Calculated properties

wurtzite MnO (P63mc) / r2SCAN, averaged at 300 K / average hole effective mass: 3.44 m0
LaAgO2 (P63/mmc) / r2SCAN, averaged at 300 K / average hole effective mass: 3.78 m0
Ba2AcBiO6 (I4/m) / r2SCAN, averaged at 300 K / average hole effective mass: 1.22 m0
AgInS2 (Pna21) / r2SCAN, averaged at 300 K / average hole effective mass: 1.13 m0